Crystal & System & Method & Remark & Mean effective coordination number of Gd & Mean bond length of Gd [Å] & Mean Bader charge of Gd [e] & Shortest distance from Gd to Gd [Å] & Shortest distance from Gd to O vacancy [Å] & Mean change in the bond vectors far from the dopants [Å] \\
\hline
I41/amd TiO$_2$ (anatase) as a freestanding (101) slab 6 cation layers thick & 2×1 cell, bare, doped with 2 Gd for Ti and 1 O vacancy per 39 Å² cell, dopants in the middle layers & r2SCAN+rVV10 & not checked against measurements & 5.55 & 2.272 & 2.15 & 3.52 & 0.90 & 0.06 \\
unsupported (010) nanosheet comprising 6 cationic layers of orthorhombic Pca21-HfO$_2$ & polar axis c, 2×1 cell, bare, doped with 2 Gd for Hf and 1 O vacancy per 53 Å² cell, dopants in the second cation layer at the face with the higher vacuum level before doping & r2SCAN+rVV10 & not checked against measurements & 6.8 & 2.357 & 2.17 & 4.80 & 2.14 & 0.08 \\